| Crystal | Symmetry | Case | Theory | Remark | Result |
|---|---|---|---|---|---|
| Si diffusion into the Ta(110) surface | - | 1.6 Si atoms/nm², from its most stable site on the surface to that 2.15 to 4.3 Å deep | BEEF-vdW + harmonic transition-state theory on rescaled rev-vdW-DF2 geometries and vibrations | not checked against measurements; the saddle leads to a state with a displaced host atom | rate constant at 200 °C expressed as log₁₀(k/s⁻¹) -32.6; rate constant at 300 °C expressed as log₁₀(k/s⁻¹) -24.8; rate constant at 400 °C expressed as log₁₀(k/s⁻¹) -19.3 |
| wurtzite AlN containing 8.33 at.% lutetium relative to total cations | - | (0001) film at -2% biaxial strain, one quasi-random Al44Lu4N48 cell, single domain | r²SCAN+rVV10 | not checked against measurements | piezoelectric coefficient e$_{33}$ 1.28 C/m²; piezoelectric coefficient e$_{31}$ -0.73 C/m²; piezoelectric coefficient e$_{15}$ -0.46 C/m²; effective piezoelectric stress coefficient e$_{31}$,f of a clamped film -1.14 C/m² |
| bare alpha-Al$_{2}$O$_{3}$ (0001) | - | C atom (in C3H8N; bonded to 2 H, N and C) of the adsorbed product of the step Hf(NEtMe)4 → Hf(NEtMe)3* + NEtMe*, coverage 0.73 per nm² | r²SCAN ΔSCF on r²SCAN+rVV10 geometries | its lab check passed, but had no case like this; the product may have lower forms | E$_{B}$(C 1s) (adsorbate-free surface E$_{vac}$ = 0, calibrated to one experimental line) 289.51 eV |
| monoclinic ZrO$_{2}$ | P2$_{1}$/c | oxygen vacancy, in its lowest form at each charge | hybrid DFT (HSE06) | not checked against measurements | P$_{min}$ (q = +2, E$_{F}$ at VBM), lowest principal value of the elastic dipole tensor P$_{ij}$ (P > 0 for expansion) -5.1 eV; middle eigenvalue of the elastic dipole tensor, charge state +2, E$_{F}$ at the valence band maximum (positive for lattice expansion) 2.9 eV; largest principal elastic dipole component, q = +2, Fermi level referenced to and set at the VBM (positive sign for lattice dilation) 5.3 eV |